{"formula": "SiF4 adsorbed on Si/Ti-terminated Ti5Si3(0001)", "xc": "rev-vdW-DF2", "remark": "this method missed its lab check on binding energies; the program warned about an electronic state", "harmonic free energy of adsorption at 10 Pa and 200 °C [eV]": -0.25, "harmonic free energy of adsorption at 10 Pa and 300 °C [eV]": 0.00, "harmonic free energy of adsorption at 10 Pa and 400 °C [eV]": 0.24}
{"formula": "model native oxide of Cu: Cu₂O(100), bridging OH coverage 5.6 per nm²", "case": "reaction O-H* + HfI4 → O-HfI3* + HI, supercell area of 1.43 nm²", "xc": "r2SCAN+rVV10", "dTS(H–I) of the bond formed in the reaction [Å]": 1.72, "dTS(Hf–O) of the bond formed in the reaction [Å]": 2.01, "dTS(O–H) of the bond cleaved in the reaction [Å]": 1.58, "lower bound on the imaginary frequency of the transition state [cm-1]": 306}
{"formula": "Si₃₀C₁₀O₅₅H₃₀ model of organosilicate glass (SiCOH) with a methyl-to-silicon ratio of 1:3", "case": "reaction Si-O + H2 → Si-H + H-O of one molecule with one Si-O bond, in the product structure for one 1.62 Å bond of the attacked SiO4 unit, selected for low transition-state energy, the leaving O bridging 2 Si at an angle of 122°", "xc": "r2SCAN+rVV10", "remark": "the glass is a bond-switching model", "net Bader charge of the silicon atom under attack [e]": 3.11, "leaving O Bader charge [e]": -1.47, "AIM charge on the attacking hydrogen atom from the reactant molecule [e]": -0.65, "net Bader charge on the transferring H [e]": 0.65}
{"formula": "w-AlN:Sc with Sc at 50% of cation sites", "case": "(0001) film, in-plane biaxial strain -2%, a single quasi-random Al₂₄Sc₂₄N₄₈ configuration, best (lowest) unconstrained path found for reversing P in 48 f.u.", "xc": "HSE06 on r2SCAN+rVV10 geometries", "remark": "not checked against measurements", "energy barrier for polarization reversal [meV per formula unit]": 55.0}
{"formula": "acid hydrolysis of the In–O bond in the In₂O₃ cluster model In(OH)F(H₂O)-OIn(OH)₂(H₂O) by aqueous H₃O⁺", "case": "3 more waters included explicitly, 1 mol dm⁻³ etchant, proceeds by hydrolysis", "xc": "ωB97M-V/C-PCM//B3LYP-D4", "remark": "this method missed its lab check; includes the metal's uptake of water; the metal may hold too few waters; forms with a further bridge, which can be much lower, were left out", "free energy of the pre-reaction complex with respect to the isolated reactants at 25 °C [kJ/mol]": -95.3, "ΔG‡ (In–O cleavage, 25 °C, vs. separated reactants) [kJ/mol]": -24.4, "Gibbs free energy of the product complex relative to the separated reactants at 25 °C [kJ/mol]": -39.3}
{"formula": "dissociation step *Ir(CH₂CHCH₂)(CO) → *Ir(CO) + *CH₂CHCH₂ on the (110) facet of IrAl terminated by both Al and Ir", "xc": "optB88-vdW//rev-vdW-DF2", "remark": "this method puts whole depositions too far uphill", "surface reaction energy ΔE, each adsorbate in its own cell [eV]": 0.41}
{"formula": "elementary step CH₃NCHC(CH₂)O* → CH₃NCC(CH₂)O* + H* on the Ni-terminated (100) surface of δ-Ni₂Si (axes b < a < c)", "xc": "optB88-vdW//rev-vdW-DF2", "remark": "the same calculation in rev-vdW-DF2 missed its lab check", "activation barrier relative to the adsorbed reactant [eV]": 0.99}
{"formula": "SiCl4 adsorbed on bare Ge(111), with adatoms and rest atoms (2×2)", "case": "coverage 0.60 per nm², intact", "xc": "HSE06-D3//r2SCAN+rVV10", "remark": "the same calculation in r2SCAN+rVV10 missed its lab check; at best metastable, as a reacted form is lower in r2SCAN+rVV10", "adsorbate binding energy Eb (more negative = stronger binding) [eV]": -0.67}
{"formula": "amorphous SiO₂ sandwiched between TiN(001) electrodes with 1.7 additional O atoms/nm²", "case": "O atom (bonded to 2 Si at 1.62 to 1.71 Å with an angle of 96°; 2.6 Å from the defect's centre; 3.8 Å into the amorphous SiO2 from the electrode's outer plane) at interstitial O (2.0 Å into the amorphous SiO2 from the electrode's outer plane) in a stack", "xc": "DFT-r2SCAN", "remark": "one small model of the interface", "ground-state atoms-in-molecules (AIM) charge on O [e]": -1.65, "number of screening electrons drawn onto the core-hole atom in states within roughly 1 eV of the Fermi energy": 0.00}
{"formula": "amorphous TiO₂ with 4.1 OH per 100 Å² of surface", "case": "reaction O-[C6H11]* + HfCl4 → O-HfCl3* + [C6H11]Cl at a full inhibitor layer of 3-hexyne (bound by hexyne + H* → C6H11*; 2.7 per nm²), less one molecule per cell,, supercell area of 1.46 nm²", "xc": "optB88-vdW//r2SCAN+rVV10", "remark": "not checked against measurements; one patch of a glass that a learned potential made; the separated products may be too high", "reaction energy including product desorption, relative to the separated reactants [eV]": -0.04}
{"formula": "gas-phase unimolecular decomposition of the RuF₂(CO) cation to the RuF₂ cation and neutral CO", "xc": "ωB97M-V//ωB97X-D3(BJ)", "remark": "not checked against measurements", "ΔE of dissociation at 0 K [eV]": 1.91}
{"formula": "gas-phase reaction SiH3(iPr-amd) → SiH3 + iPr-amd", "case": "iPr-amd: N,N'-diisopropylacetamidinato", "xc": "ωB97M(2)//PBE0-D3(BJ)", "remark": "not checked against measurements", "bond dissociation enthalpy at 298 K [kJ/mol]": 386.5}
{"formula": "amorphous HfO₂ with 6.7 OH per 100 Å² of surface", "case": "reaction O-H* + BCl3 → O-BCl2* + HCl, supercell area of 1.19 nm²", "xc": "optB88-vdW//r2SCAN+rVV10", "remark": "not checked against measurements; one patch of a glass that a learned potential made", "reaction energy including product desorption, relative to the separated reactants [eV]": -1.02}
{"formula": "gas-phase reaction Ti(NH2)3(NMe2) → Ti(NH2)2(NMe2) + NH2", "xc": "a collision-limit estimate on PBE0-D3(BJ)", "remark": "not checked against measurements", "maximum possible log10 k∞ at 200 °C, k∞ in s⁻¹": -20.2, "maximum possible log10 k∞ at 300 °C, k∞ in s⁻¹": -13.5, "maximum possible log10 k∞ at 400 °C, k∞ in s⁻¹": -8.8}
{"formula": "MoOCl4 adsorbed on Si-terminated hexagonal MoSi2(10-11)", "xc": "rev-vdW-DF2", "smallest bond length between Mo of the adsorbate and Si of the surface [Å]": 2.52, "minimum Mo(ads)-Mo(surf) bond distance [Å]": 2.97, "smallest bond length between Cl of the adsorbate and Si of the surface [Å]": 2.18, "smallest bond length between O of the adsorbate and Si of the surface [Å]": 1.72, "smallest bond length between O of the adsorbate and Mo of the surface [Å]": 2.13, "longest Mo-Cl bond length in the adsorbate [Å]": 2.64}
{"formula": "one Fe atom on suspended single-layer h-BN with a 21.8° tilt GB made of 5-7 rings, B-B bonded", "case": "transition state for permeation through the layer", "xc": "r2SCAN+rVV10", "height relative to the layer mid-plane (negative below) [Å]": 0.33, "Fe Bader charge [e]": 0.59, "local magnetic moment on the Fe atom from Hirshfeld partitioning [μB]": 2.03, "M_tot [μB]": 2, "minimum Fe–N separation [Å]": 1.77, "minimum Fe–B separation [Å]": 1.81}